FeB-type TiSi(001) surface, film 9.9 angstroms in thickness / rev-vdW-DF2 (remark: doubtful: it includes the strain energy of another functional's geometry) / surface energy γ 2.68 J/m2
ordered CdSe0.5Te0.5(11-20) surface [P3m1], film 6.8 angstroms in thickness / WC (remark: doubtful: it includes the strain energy of another functional's geometry) / surface energy γ 0.26 J/m2
TiGeSi [C2/c], (001) surface, 4.3 Å film / PBEsol / average nearest-neighbour interatomic distance 2.513 Å / slab thickness d between the centres of the outermost atoms 2.413 Å / closest atom–atom distance 2.407 Å
Hf2TiSnO8 [Cm] / RPBE / V/N 14.0 Å3/atom